First-principles data

Within r2SCAN meta-GGA, Ca$_{3}$Ru in No. 62 is found to have a magnetic moment per atom of 0.00 μ_B/atom.
Within r2SCAN meta-GGA, Ru$_{3}$IrO$_{8}$ in No. 71 is found to have a magnetic moment per atom of 0.04 μ_B/atom.
Cu$_{2}$ZnAs$_{2}$ in No. 5 was studied in r2SCAN+rVV10, where its magnetic moment per atom equals 0.00 μ_B/atom.
Ag2Be2SnS5 in C2 was studied in r2SCAN+rVV10, where its magnetic moment per atom equals 0.00 μ_B/atom.
Within r2SCAN meta-GGA, K$_{5}$CdP$_{2}$I in No. 194 is found to have a magnetic moment per atom of 0.00 μ_B/atom.
Ta$_{2}$OsC in No. 194 was studied in r2SCAN meta-GGA, where its magnetic moment per atom equals 0.00 μ_B/atom.
Within r2SCAN meta-GGA, MnAgAs in No. 129 is found to have a magnetic moment per atom of 0.00 μ_B/atom.
Zr$_{2}$SiSe$_{6}$ in No. 14 was studied in r2SCAN+rVV10, where its magnetic moment per atom equals 0.00 μ_B/atom.
Within r2SCAN+U, Ru2WO6 in P21/c is found to have a magnetic moment per atom of 0.00 μ_B/atom.
Within r2SCAN+rVV10, SiO in No. 62 is found to have a magnetic moment per atom of 0.00 μ_B/atom.
Within HSEsol, BaAuAs in P63/mmc is found to have a magnetic moment per atom of 0.00 μ_B/atom.
NbMoC$_{2}$ in No. 166 was studied in r2SCAN meta-GGA, where its magnetic moment per atom equals 0.00 μ_B/atom.
FeBe$_{3}$H$_{4}$ in No. 215 was studied in DFT (PBEsol), where its magnetic moment per atom equals 0.00 μ_B/atom.
Within r2SCAN+rVV10, GeMoO$_{5}$ in No. 12 is found to have a magnetic moment per atom of 0.00 μ_B/atom.
Within r2SCAN meta-GGA, RbN$_{2}$ in No. 71 is found to have a magnetic moment per atom of 0.00 μ_B/atom.
ZrMoGa3 in C2 was studied in DFT (PBEsol), where its magnetic moment per atom equals 0.00 μ_B/atom.